Calculated properties

1. Mg<sub>2</sub>Cd<sub>3</sub>Se<sub>2</sub>Te<sub>3</sub> [#44], neutral vacancy on the Cd sublattice (site 1 of 3), 30-atom supercell, referenced to the pure elements: AM05 (remark: doubtful: it includes the strain energy of another functional's geometry) E<sub>form</sub> 3.0 eV
2. Sn<sub>2</sub>Ge<sub>3</sub>SiN<sub>8</sub> [#160], neutral H interstitial, 28-atom supercell, referenced to the pure elements: r2SCAN+D3(BJ) E<sub>form</sub> 1.7 eV
3. Lu2Si2O7 [C2/m], Se substituting for O (site 3 of 3), 1 in 28: r²SCAN (remark: doubtful: the cell isn't fully relaxed) substitutional energy 5.2 eV
4. Mg<sub>5</sub>GaSn [#123], neutral vacancy on the Mg sublattice (14-fold site), 28-atom supercell, referenced to the pure elements: PET-MAD-S 1.6 (machine-learned potential) E<sub>form</sub> -0.3 eV
5. Ge<sub>3</sub>Si<sub>2</sub>C<sub>3</sub> [#42]: r²SCAN calculated electronic band gap 0.5 eV
6. In<sub>2</sub>TeSe [#186]: vdW-DF2 (remark: without LO-TO splitting) highest Γ-point phonon frequency 180 cm-1
7. TlTaF<sub>6</sub> [#225], Hf-for-Ta substitution, 1 out of 4: DSH (remark: doubtful) net magnetic moment of the simulation cell (spin only) 1 Bohr magnetons, largest local spin magnetic moment μ<sub>spin</sub> 0.483 Bohr magnetons
8. GaAlB2N4 [P3m1], Ge substituting for Ga (site 1 of 2), 25% Ge: r²SCAN net magnetic moment of the simulation cell (spin only) 1 Bohr magnetons, largest local spin magnetic moment μ<sub>spin</sub> 0.216 Bohr magnetons